At the DFT-LDA level, Sr2HfTiO6 (I4/m) (remark: doubtful: it includes the strain energy of another functional's geometry) shows a SrTiO3–SrHfO3 mixing energy (I4/mcm endmembers as reference) of 10.10 meV atom⁻¹.